Simulation summary

bare NiAl (110) substrate, surface Al atom (bonded to 6 Ni and 3 Al, and to O of the adsorbate; 0.2 Å above the adsorbate-free surface's top heavy atom; one of 2 alike) beside intact adsorbed CO2, θ = 1.08 nm⁻²; r²SCAN+rVV10 (remark: at best metastable, as a reacted form is lower); shortest bond length Al-Ni: 2.43 Å; longest bond length Al-Ni: 2.69 Å; shortest bond length Al-Al: 2.90 Å; longest bond length Al-Al: 2.99 Å; bond length Al-O (to the adsorbate): 1.87 Å